compound  space group  system  theory  remark  result
PdSi  Pnma, orthorhombic  unsupported nanowire of diameter 1.36 nm with its axis along [010], made, periodic Pd₁₇Si₁₇ cell of 34 atoms, current parallel to the wire, at 300 K  PBEsol on rescaled r2SCAN geometries  not checked against measurements  ballistic conductance at -0.2 eV relative to the Fermi level 7.98 G₀; ballistic conductance at -0.1 eV relative to the Fermi level 7.77 G₀; ballistic conductance at +0.1 eV relative to the Fermi level 6.78 G₀; ballistic conductance at +0.2 eV relative to the Fermi level 7.29 G₀
Mo2N  I41/amd  free-standing 0.48 nm diameter [110] nanowire, 9 atoms per repeat, as Mo6N3, 300 K, current along the wire  DFT-r2SCAN  not checked against measurements; partly reconstructed from the ideal cut; magnetic here, unlike the bulk, perhaps spuriously; functionals differ widely on its moments; another spin state competes  ballistic conductance at -0.2 eV relative to the Fermi level 1.06 G₀; ballistic conductance at -0.1 eV relative to the Fermi level 0.129 G₀; ballistic conductance at +0.1 eV relative to the Fermi level 0.0982 G₀; ballistic conductance at +0.2 eV relative to the Fermi level 0.465 G₀
Al₃Pt₂  P-3m1, trigonal  unsupported nanowire of diameter 0.62 nm with its axis along [0001], made, periodic Al₆Pt₄ cell of 10 atoms, current parallel to the wire, at 300 K  PBEsol + non-self-consistent spin-orbit coupling on rescaled r2SCAN geometries  not checked against measurements  ballistic conductance at -0.2 eV relative to the Fermi level 2.34 G₀; ballistic conductance at -0.1 eV relative to the Fermi level 1.02 G₀; ballistic conductance at +0.1 eV relative to the Fermi level 0.718 G₀; ballistic conductance at +0.2 eV relative to the Fermi level 1.11 G₀
ZrSi₂  Cmcm, orthorhombic  unsupported nanowire of diameter 0.42 nm with its axis along [100], made, periodic ZrSi₂ cell of 3 atoms, current parallel to the wire, at 300 K  RPBE on rescaled r2SCAN geometries  not checked against measurements; another spin state competes  conductance in the ballistic limit 1.38 G₀; specific ballistic conductance Gb/A 0.773 ×10¹⁵ S/m²; specific ballistic conductance (G/A) divided by its bulk value 2.26; bulk-normalized conductivity (CRTA, same τ as bulk) 1.70; majority-spin fraction of the ballistic conductance 63 %
ScAl₂  Fd-3m, cubic  unsupported nanowire of diameter 0.95 nm with its axis along [110], made, periodic Al₁₄Sc₇ cell of 21 atoms, current parallel to the wire, at 300 K  DFT-r2SCAN  not checked against measurements; magnetic here, unlike the bulk, perhaps spuriously; another spin state competes  conductance in the ballistic limit 2.69 G₀; specific ballistic conductance Gb/A 0.295 ×10¹⁵ S/m²; specific ballistic conductance (G/A) divided by its bulk value 0.542; bulk-normalized conductivity (CRTA, same τ as bulk) 0.273; majority-spin fraction of the ballistic conductance 56 %
TiN  Fm-3m, cubic  unsupported nanowire of diameter 1.84 nm with its axis along [110], made, periodic Ti₄₂N₄₂ cell of 84 atoms, current parallel to the wire, at 300 K  RPBE on rescaled r2SCAN geometries  not checked against measurements; the k-mesh may miscount a channel  conductance in the ballistic limit 12.3 G₀; specific ballistic conductance Gb/A 0.350 ×10¹⁵ S/m²; specific ballistic conductance (G/A) divided by its bulk value 0.284; bulk-normalized conductivity (CRTA, same τ as bulk) 0.0988; majority-spin fraction of the ballistic conductance 51 %
Ta₂Si  I4/mcm, tetragonal  unsupported nanowire of diameter 0.45 nm with its axis along [100], made, periodic Ta₄Si₂ cell of 6 atoms, current parallel to the wire, at 300 K  PBEsol + non-self-consistent spin-orbit coupling on rescaled r2SCAN geometries  not checked against measurements  conductance in the ballistic limit 2.11 G₀; specific ballistic conductance Gb/A 1.06 ×10¹⁵ S/m²; specific ballistic conductance (G/A) divided by its bulk value 4.12; bulk-normalized conductivity (CRTA, same τ as bulk) 4.57
OsSi  Pm-3m  free-standing 0.81 nm diameter [100] nanowire, 12 atoms per repeat, as Os6Si6, 300 K, current along the wire  RPBE on rescaled r2SCAN geometries  not checked against measurements; functionals differ widely on its moments; its moments gain little, and may vanish with more k-points  ballistic conductance at -0.2 eV relative to the Fermi level 5.65 G₀; ballistic conductance at -0.1 eV relative to the Fermi level 5.55 G₀; ballistic conductance at +0.1 eV relative to the Fermi level 5.62 G₀; ballistic conductance at +0.2 eV relative to the Fermi level 6.27 G₀
Ti  P6₃/mmc, hexagonal  unsupported nanowire of diameter 0.44 nm with its axis along [0001], made, periodic cell of 4 atoms, current parallel to the wire, at 300 K  RPBE on rescaled r2SCAN geometries  not checked against measurements; a lower magnetic state may have been missed; another spin state competes  ballistic conductance at -0.2 eV relative to the Fermi level 2.71 G₀; ballistic conductance at -0.1 eV relative to the Fermi level 1.30 G₀; ballistic conductance at +0.1 eV relative to the Fermi level 1.36 G₀; ballistic conductance at +0.2 eV relative to the Fermi level 0.758 G₀
Co  P63/mmc  free-standing 1.52 nm diameter [2-1-10] nanowire, 43 atoms per repeat, 300 K, current along the wire  DFT-PBEsol  not checked against measurements; a lower magnetic state may have been missed  ballistic conductance at -0.2 eV relative to the Fermi level 26.1 G₀; ballistic conductance at -0.1 eV relative to the Fermi level 26.9 G₀; ballistic conductance at +0.1 eV relative to the Fermi level 29.1 G₀; ballistic conductance at +0.2 eV relative to the Fermi level 31.1 G₀
PtSi  Pnma, orthorhombic  unsupported nanowire of diameter 1.17 nm with its axis along [100], made, periodic Pt₂₀Si₂₀ cell of 40 atoms, current parallel to the wire, at 300 K  PBEsol on rescaled r2SCAN geometries  not checked against measurements; partly reconstructed from the ideal cut  conductance in the ballistic limit 4.78 G₀; specific ballistic conductance Gb/A 0.348 ×10¹⁵ S/m²; specific ballistic conductance (G/A) divided by its bulk value 0.772; bulk-normalized conductivity (CRTA, same τ as bulk) 0.316
AlTi  P4/mmm, tetragonal  unsupported nanowire of diameter 1.27 nm with its axis along [001], made, indices of the four-atom cell, 32 atoms per repeat (Al₁₆Ti₁₆), 300 K, axial current  PBEsol on rescaled r2SCAN geometries  not checked against measurements  ballistic conductance at -0.2 eV relative to the Fermi level 8.12 G₀; ballistic conductance at -0.1 eV relative to the Fermi level 8.83 G₀; ballistic conductance at +0.1 eV relative to the Fermi level 7.57 G₀; ballistic conductance at +0.2 eV relative to the Fermi level 8.53 G₀
Al₃Pd₂  P-3m1, trigonal  unsupported nanowire of diameter 0.44 nm with its axis along [0001], made, periodic Al₃Pd₂ cell of 5 atoms, current parallel to the wire, at 300 K  PBEsol + non-self-consistent spin-orbit coupling on rescaled r2SCAN geometries  not checked against measurements; very sensitive to the Fermi level  ballistic conductance at -0.2 eV relative to the Fermi level 1.73 G₀; ballistic conductance at -0.1 eV relative to the Fermi level 1.06 G₀; ballistic conductance at +0.1 eV relative to the Fermi level 1.90 G₀; ballistic conductance at +0.2 eV relative to the Fermi level 1.85 G₀
PtAl2  Fm-3m  free-standing 1.05 nm diameter [110] nanowire, 21 atoms per repeat, as Al14Pt7, 300 K, current along the wire  PBEsol on rescaled r2SCAN geometries  not checked against measurements; partly reconstructed from the ideal cut  ballistic conductance at -0.2 eV relative to the Fermi level 5.81 G₀; ballistic conductance at -0.1 eV relative to the Fermi level 6.10 G₀; ballistic conductance at +0.1 eV relative to the Fermi level 6.60 G₀; ballistic conductance at +0.2 eV relative to the Fermi level 5.38 G₀
W₂N  I4₁/amd, tetragonal  unsupported nanowire of diameter 0.55 nm with its axis along [110], made, periodic W₈N₄ cell of 12 atoms, current parallel to the wire, at 300 K  PBEsol on rescaled r2SCAN geometries  not checked against measurements; partly reconstructed from the ideal cut; functionals differ widely on its moments; its moments gain little, and may vanish with more k-points; very sensitive to the Fermi level  conductance in the ballistic limit 0.504 G₀; specific ballistic conductance Gb/A 0.165 ×10¹⁵ S/m²; specific ballistic conductance (G/A) divided by its bulk value 0.182; bulk-normalized conductivity (CRTA, same τ as bulk) 0.0273; relative contribution of the higher-conductance spin channel to the ballistic conductance 55 %
Al₃Ni₂  P-3m1, trigonal  unsupported nanowire of diameter 0.61 nm with its axis along [10-10], made, periodic Al₉Ni₆ cell of 15 atoms, current parallel to the wire, at 300 K  RPBE on rescaled r2SCAN geometries  not checked against measurements; very sensitive to the Fermi level  conductance in the ballistic limit 2.17 G₀; specific ballistic conductance Gb/A 0.556 ×10¹⁵ S/m²; specific ballistic conductance (G/A) divided by its bulk value 0.951; bulk-normalized conductivity (CRTA, same τ as bulk) 0.782
AlCu₃  Pmmn, orthorhombic  unsupported nanowire of diameter 0.47 nm with its axis along [100], made, a shorter than b, 6 atoms per repeat, as Al₂Cu₄, 300 K, current along the wire  PBEsol on rescaled r2SCAN geometries  not checked against measurements  conductance in the ballistic limit 4.09 G₀; specific ballistic conductance Gb/A 1.85 ×10¹⁵ S/m²; specific ballistic conductance (G/A) divided by its bulk value 1.75; bulk-normalized conductivity (CRTA, same τ as bulk) 1.71
TiAl₃  I4/mmm, tetragonal  unsupported nanowire of diameter 1.29 nm with its axis along [100], made, Al3Ti-type (D022), 32 atoms per axial period, composition Al₂₄Ti₈, 300 K, transport along the wire  DFT-r2SCAN  not checked against measurements; magnetic here, unlike the bulk, perhaps spuriously  conductance in the ballistic limit 5.36 G₀; specific ballistic conductance Gb/A 0.317 ×10¹⁵ S/m²; specific ballistic conductance (G/A) divided by its bulk value 0.576; bulk-normalized conductivity (CRTA, same τ as bulk) 0.265; majority-spin fraction of the ballistic conductance 47 %
AlSc  Pm-3m, cubic  unsupported nanowire of diameter 0.64 nm with its axis along [110], made, periodic Al₄Sc₄ cell of 8 atoms, current parallel to the wire, at 300 K  DFT-r2SCAN  not checked against measurements; magnetic here, unlike the bulk, perhaps spuriously; another spin state competes  conductance in the ballistic limit 2.27 G₀; specific ballistic conductance Gb/A 0.547 ×10¹⁵ S/m²; specific ballistic conductance (G/A) divided by its bulk value 1.42; bulk-normalized conductivity (CRTA, same τ as bulk) 1.24; majority-spin fraction of the ballistic conductance 31 %
NbSi2  P6222  free-standing 1.08 nm diameter [2-1-10] nanowire, 30 atoms per repeat, as Nb10Si20, 300 K, current along the wire  RPBE on rescaled r2SCAN geometries  not checked against measurements; partly reconstructed from the ideal cut; functionals differ widely on its moments; its moments gain little, and may vanish with more k-points; very sensitive to the Fermi level  conductance in the ballistic limit 1.78 G₀; specific ballistic conductance Gb/A 0.149 ×10¹⁵ S/m²; specific ballistic conductance (G/A) divided by its bulk value 0.420; bulk-normalized conductivity (CRTA, same τ as bulk) 0.160
CoSi₂  Fm-3m, cubic  unsupported nanowire of diameter 1.64 nm with its axis along [100], made, periodic Co₃₀Si₆₀ cell of 90 atoms, current parallel to the wire, at 300 K  PBEsol on rescaled r2SCAN geometries  not checked against measurements; partly reconstructed from the ideal cut  ballistic conductance at +0.2 eV relative to the Fermi level 6.72 G₀
AlOs  Pm-3m, cubic  unsupported nanowire of diameter 1.21 nm with its axis along [110], made, periodic Al₁₈Os₁₈ cell of 36 atoms, current parallel to the wire, at 300 K  PBEsol on rescaled r2SCAN geometries  not checked against measurements; functionals differ widely on its moments  ballistic conductance at -0.2 eV relative to the Fermi level 6.15 G₀; ballistic conductance at -0.1 eV relative to the Fermi level 6.82 G₀; ballistic conductance at +0.1 eV relative to the Fermi level 4.76 G₀; ballistic conductance at +0.2 eV relative to the Fermi level 4.63 G₀
Al₃Ru₂  I4/mmm, tetragonal  unsupported nanowire of diameter 1.21 nm with its axis along [110], made, periodic Al₂₂Ru₁₅ cell of 37 atoms, current parallel to the wire, at 300 K  RPBE on rescaled r2SCAN geometries  not checked against measurements; functionals differ widely on its moments  conductance in the ballistic limit 5.30 G₀; specific ballistic conductance Gb/A 0.349 ×10¹⁵ S/m²; specific ballistic conductance (G/A) divided by its bulk value 0.695; bulk-normalized conductivity (CRTA, same τ as bulk) 0.313; majority-spin fraction of the ballistic conductance 52 %
CoSi  P213  free-standing 1.32 nm diameter [111] nanowire, 98 atoms per repeat, as Co49Si49, 300 K, current along the wire  RPBE on rescaled r2SCAN geometries  not checked against measurements  ballistic conductance at -0.2 eV relative to the Fermi level 4.39 G₀; ballistic conductance at -0.1 eV relative to the Fermi level 4.05 G₀; ballistic conductance at +0.1 eV relative to the Fermi level 3.57 G₀; ballistic conductance at +0.2 eV relative to the Fermi level 2.70 G₀